{"formula": "orthorhombic CaPdCoP2", "sg": "F222, orthorhombic", "xc": "GGA-PBEsol", "density of states N(E) averaged over approximately EF ± 0.4 eV [states/eV per atom]": 0.588, "spin polarisation near the Fermi level [%]": -24.54, "maximum phonon frequency at Γ (simulation cell) [cm-1]": 394.3, "largest on-site spin moment [μB]": 0.829}
{"formula": "orthorhombic Rh5Sn", "sg": "Cmmm, orthorhombic", "xc": "BLYP", "density of states N(E) averaged over approximately EF ± 0.4 eV [states/eV per atom]": 1.417}
{"formula": "orthorhombic Ba2Co3IrAs4", "sg": "C222, orthorhombic", "xc": "PBEsol+SOC", "density of states N(E) averaged over approximately EF ± 0.4 eV [states/eV per atom]": 0.734, "largest on-site spin moment [μB]": 0.577, "highest atom-resolved orbital moment mL in absolute value [μB]": 0.020}
{"formula": "TiAl", "sg": "Cmcm", "xc": "HSE", "density of states N(E) averaged over approximately EF ± 0.4 eV [states/eV per atom]": 0.546, "maximum phonon frequency at Γ (simulation cell) [cm-1]": 440.8}
{"formula": "LaY2Rh3C6", "sg": "C2", "xc": "LDA", "density of states N(E) averaged over approximately EF ± 0.4 eV [states/eV per atom]": 0.220}
{"formula": "monoclinic Cr2MoRh6Pt3", "sg": "C2/m, monoclinic", "xc": "AM05+SOC", "density of states N(E) averaged over approximately EF ± 0.4 eV [states/eV per atom]": 1.046, "largest on-site spin moment [μB]": 2.458, "highest atom-resolved orbital moment mL in absolute value [μB]": 0.038}
{"formula": "trigonal ZnYAl4", "sg": "P-3m1, trigonal", "xc": "HSE12s", "density of states N(E) averaged over approximately EF ± 0.4 eV [states/eV per atom]": 0.409}
{"formula": "trigonal TiNb2AlC2", "sg": "P3m1, trigonal", "xc": "HSE", "density of states N(E) averaged over approximately EF ± 0.4 eV [states/eV per atom]": 0.282}
{"formula": "monoclinic CuGe2Sb3", "sg": "Cm, monoclinic", "xc": "SOGGA", "density of states N(E) averaged over approximately EF ± 0.4 eV [states/eV per atom]": 0.204}
{"formula": "monoclinic AgS", "sg": "C2/m, monoclinic", "xc": "GGA-PBEsol", "density of states N(E) averaged over approximately EF ± 0.4 eV [states/eV per atom]": 0.377, "maximum phonon frequency at Γ (simulation cell) [cm-1]": 308.4}
{"formula": "trigonal V3PtS3Se5", "sg": "P3m1, trigonal", "xc": "rev-vdW-DF2", "density of states N(E) averaged over approximately EF ± 0.4 eV [states/eV per atom]": 0.626, "spin polarisation near the Fermi level [%]": 44.39, "largest on-site spin moment [μB]": 1.073}
{"formula": "cubic PdAl2", "sg": "Fm-3m, cubic", "xc": "HSEsol", "remark": "doubtful", "density of states N(E) averaged over approximately EF ± 0.4 eV [states/eV per atom]": 0.348}
{"formula": "rhombohedral Sr2LaAl9", "sg": "R-3m, rhombohedral", "xc": "r²SCAN", "density of states N(E) averaged over approximately EF ± 0.4 eV [states/eV per atom]": 0.436}
{"formula": "trigonal Ti3NiCu8", "sg": "P-3m1, trigonal", "xc": "PBEsol+SOC", "density of states N(E) averaged over approximately EF ± 0.4 eV [states/eV per atom]": 0.718}
{"formula": "tetragonal Sr5LaMg2Ag4", "sg": "I4/mmm, tetragonal", "xc": "r²SCAN", "density of states N(E) averaged over approximately EF ± 0.4 eV [states/eV per atom]": 0.774, "Hill shear modulus [GPa]": 13.94, "Young's modulus E in the Hill approximation [GPa]": 36.01, "single-crystal elastic constant C11 [GPa]": 50.01, "single-crystal elastic constant C12 [GPa]": 18.09, "single-crystal elastic constant C13 [GPa]": 22.45}
{"formula": "monoclinic TaNb2Mo3", "sg": "P2/m, monoclinic", "xc": "TM", "density of states N(E) averaged over approximately EF ± 0.4 eV [states/eV per atom]": 0.758}
{"formula": "rhombohedral Pd3TeS4Se", "sg": "R3, rhombohedral", "xc": "r²SCAN+D3(BJ)", "density of states N(E) averaged over approximately EF ± 0.4 eV [states/eV per atom]": 0.364, "maximum phonon frequency at Γ (simulation cell) [cm-1]": 298.4}
{"formula": "SrYAu2Zn2", "sg": "C2/m", "xc": "GGA-PBEsol", "density of states N(E) averaged over approximately EF ± 0.4 eV [states/eV per atom]": 0.646}
{"formula": "orthorhombic BaSrMg4In2Ga2", "sg": "Amm2, orthorhombic", "xc": "LDA", "density of states N(E) averaged over approximately EF ± 0.4 eV [states/eV per atom]": 0.508, "mixing energy relative to BaMg2InGa and SrMg2InGa in the I4mm structure [meV atom⁻¹]": 2.429}
{"formula": "orthorhombic Mg2Hf5Zr3Zn2", "sg": "Imm2, orthorhombic", "xc": "vdW-DF2", "density of states N(E) averaged over approximately EF ± 0.4 eV [states/eV per atom]": 0.925, "mixing energy relative to MgZr4Zn and MgHf4Zn in the P4/mmm structure [meV atom⁻¹]": 3.825}
{"formula": "ZrNb2N3", "sg": "P4/nmm", "xc": "mBEEF", "density of states N(E) averaged over approximately EF ± 0.4 eV [states/eV per atom]": 0.386}
{"formula": "monoclinic Al3Se2S2", "sg": "C2/m, monoclinic", "xc": "SG4", "density of states N(E) averaged over approximately EF ± 0.4 eV [states/eV per atom]": 0.194}
{"formula": "tetragonal PtAu4", "sg": "I4/m, tetragonal", "xc": "MS-B86bl", "remark": "doubtful", "density of states N(E) averaged over approximately EF ± 0.4 eV [states/eV per atom]": 0.381}
{"formula": "In2Ga2N3As", "sg": "Pm", "xc": "r²SCAN+SOC", "density of states N(E) averaged over approximately EF ± 0.4 eV [states/eV per atom]": 0.100}
{"formula": "tetragonal La5YAu4Ga2", "sg": "I4mm, tetragonal", "xc": "optB86b-vdW", "remark": "doubtful: the average over energy may be far from the value at the Fermi level itself, and can even change the other way", "density of states N(E) averaged over approximately EF ± 0.4 eV [states/eV per atom]": 0.875}
{"formula": "tetragonal Ta2CoRu5", "sg": "I4/mmm, tetragonal", "xc": "HISS", "density of states N(E) averaged over approximately EF ± 0.4 eV [states/eV per atom]": 0.733}
{"formula": "monoclinic Si3C2Ge", "sg": "Cm, monoclinic", "xc": "LDA", "density of states N(E) averaged over approximately EF ± 0.4 eV [states/eV per atom]": 0.166}
{"formula": "Sc3Ir3Rh3Al2Ga", "sg": "Imm2", "xc": "r²SCAN", "density of states N(E) averaged over approximately EF ± 0.4 eV [states/eV per atom]": 0.213, "maximum phonon frequency at Γ (simulation cell) [cm-1]": 349.2, "mixing energy relative to ScIrRhGa and ScIrRhAl in the F-43m structure [meV atom⁻¹]": -0.967}
{"formula": "tetragonal Pd8Ag", "sg": "I4/mmm, tetragonal", "xc": "HSE", "density of states N(E) averaged over approximately EF ± 0.4 eV [states/eV per atom]": 1.034}
{"formula": "cubic Au3Cu", "sg": "Pm-3m, cubic", "xc": "HSE", "density of states N(E) averaged over approximately EF ± 0.4 eV [states/eV per atom]": 0.237}
{"formula": "tetragonal Au2InO4", "sg": "I41/a, tetragonal", "xc": "r²SCAN", "density of states N(E) averaged over approximately EF ± 0.4 eV [states/eV per atom]": 0.472}
{"formula": "orthorhombic YTiB4", "sg": "Pmmm, orthorhombic", "case": "SL with (m, n) = (1, 1)", "xc": "HSE", "density of states N(E) averaged over approximately EF ± 0.4 eV [states/eV per atom]": 0.183}